First-principles data

| Crystal | Symmetry | System | Theory | Result |
|---|---|---|---|---|
| BiSb₃Se₂Te₄ | Cm, No. 8 | two-dimensional structure, 2 layers | PBE+D3(BJ) | mean nearest-neighbor separation 2.979 Å; z_max − z_min of the atomic positions 17.01 Å; mean interlayer distance 9.880 Å |
| RuNiAl₂ (110) | P4/mmm, No. 123 | 8.4 Å film | GGA-PBEsol | mean nearest-neighbor separation 2.478 Å; slab thickness d between the centres of the outermost atoms 6.307 Å; minimum interatomic distance 2.412 Å |